{"formula": "In4AsPBi2", "sg": "I-4", "xc": "MS0", "mixing enthalpy with respect to I-42d In2AsBi and I-42d In2PBi [meV atom⁻¹]": 0.518}